DFT results

[r2SCAN+rVV10] HfPt2S4Se2 (space group #164): density = 7.461 g/cm³, mean distance to the nearest neighbour = 2.474 Å, lattice constant a = 3.625 Å, lattice constant c = 16.71 Å, mean distance from the Pt site to its 6 nearest neighbours = 2.450 Å
[DFT-r2SCAN] Ti-Ni compound Ti2Ni (space group #139): density = 5.920 g/cm³, mean distance to the nearest neighbour = 2.605 Å, lattice constant a = 2.993 Å, lattice constant c = 9.670 Å, mean distance from the Ni site to its 8 nearest neighbours = 2.605 Å
[DFT-r2SCAN] Li4Ta3NbO12 (space group Im-3m): density = 5.848 g/cm³, mean distance to the nearest neighbour = 2.128 Å, lattice constant a = 7.861 Å, mean distance from the Li site to its 12 nearest neighbours = 2.779 Å
[DFT-r2SCAN] chalcopyrite ZnSiAs2 (space group I-42d): density = 4.702 g/cm³, mean distance to the nearest neighbour = 2.388 Å, lattice constant a = 5.608 Å, lattice constant c = 10.93 Å, mean distance from the As site to its 4 nearest neighbours = 2.409 Å; vs measured: density = 4.7 g/cm³ (chalcopyrite), a = 5.61, c = 10.88 Å (chalcopyrite, 298 K)
[DFT-PBEsol] strontium rhodium chloride (SrRhCl6) (space group #166) (remark: doubtful): density = 3.154 g/cm³, lattice constant a = 10.06 Å, lattice constant c = 7.270 Å, mean distance from the Sr site to its 12 nearest neighbours = 3.395 Å
[DFT-r2SCAN] tantalum titanium silicide (TaTiSi) (space group #69): density = 9.043 g/cm³, mean distance to the nearest neighbour = 2.584 Å, lattice constant a = 4.993 Å, lattice constant b = 8.645 Å, lattice constant c = 8.742 Å, mean distance from the Ta site to its 15 nearest neighbours = 2.998 Å
[DFT-r2SCAN] MgLa2O4 (space group Imma): density = 5.479 g/cm³, mean distance to the nearest neighbour = 2.214 Å, lattice constant a = 7.437 Å, lattice constant b = 7.466 Å, lattice constant c = 7.994 Å, mean distance from the La site to its first shell of neighbours = 2.405 Å
[DFT-r2SCAN] Cd3STe2 (space group #36): density = 5.468 g/cm³, mean distance to the nearest neighbour = 2.650 Å, lattice constant a = 13.44 Å, lattice constant b = 7.721 Å, lattice constant c = 7.310 Å, mean distance from the Cd site to its 4 nearest neighbours = 2.745 Å
[DFT-r2SCAN] Ca6Te2S3Se (space group #5): density = 3.479 g/cm³, mean distance to the nearest neighbour = 2.882 Å, lattice constant a = 7.329 Å, lattice constant b = 12.69 Å, lattice constant c = 7.284 Å, β of the conventional cell = 109.1 °
[DFT-r2SCAN] Zr-Hf-Ru compound Zr4HfRu (space group #123): density = 8.464 g/cm³, mean distance to the nearest neighbour = 2.989 Å, lattice constant a = 3.263 Å, lattice constant c = 11.88 Å, mean distance from the Zr site to its first shell of neighbours = 3.141 Å
[DFT-r2SCAN] Ta-V-Al-Sn compound Ta2V2AlSn (space group #12): density = 10.32 g/cm³, mean distance to the nearest neighbour = 2.704 Å, mean distance from Sn to its 12 nearest neighbours = 2.814 Å, mean distance from Al to its 12 nearest neighbours = 2.810 Å
[DFT-r2SCAN] sodium lutetium oxide (NaLuO2) (space group #194): density = 7.184 g/cm³, mean distance to the nearest neighbour = 2.309 Å, lattice constant a = 3.314 Å, lattice constant c = 11.18 Å, mean distance from the Na site to its 6 nearest neighbours = 2.511 Å
[DFT-r2SCAN] BaNbCuAs2 (space group I-4m2): density = 6.463 g/cm³, mean distance to the nearest neighbour = 2.722 Å, lattice constant a = 4.061 Å, lattice constant c = 13.82 Å, mean distance from the Cu site to its 4 nearest neighbours = 2.537 Å
[DFT-r2SCAN] Ta-Zn-Al compound Ta2ZnAl (space group #139): density = 11.62 g/cm³, mean distance to the nearest neighbour = 2.784 Å, lattice constant a = 3.938 Å, lattice constant c = 8.371 Å, mean distance from the Zn site to its 12 nearest neighbours = 2.844 Å
[DFT-HSE06] sodium platinum telluride (NaPt2Te3) (space group #166): density = 7.763 g/cm³, mean distance to the nearest neighbour = 2.699 Å, lattice constant a = 7.942 Å, lattice constant c = 18.70 Å, mean distance from the Te site to its 3 nearest neighbours = 2.638 Å
[DFT-PBEsol] potassium vanadium telluride (KVTe3) (space group #20): density = 5.334 g/cm³, mean distance to the nearest neighbour = 2.752 Å, lattice constant a = 7.434 Å, lattice constant b = 13.23 Å, lattice constant c = 5.988 Å, mean distance from the K site to its 12 nearest neighbours = 3.748 Å